Simulation summary

[r²SCAN] VMo2 intermetallic [#63]: NN V–Mo separation = 2.65 Å, Mo–Mo nearest-neighbor distance = 2.68 Å